When the reaction Si-C + H2S → Si-SH + H-C of one molecule with one Si-C bond in a-SiOC (9 at.% C, H-free, Si42C10O64 supercell) (one typical bond, r(Si–C) = 1.93 Å, CN(attacked Si) = 2 O + 2 C, CN(leaving C) = 4 Si, θ at C = 108°, 111°, 127° relative to the bond) is calculated with r2SCAN+rVV10 (remark: the glass is a bond-switching model), the ZPE correction to the energy of the reactant complex (relative to the isolated molecule and pristine glass) is 0.05 eV and the zero-point contribution to the energy of reaction (referenced to the isolated molecule and pristine glass) is 0.20 eV.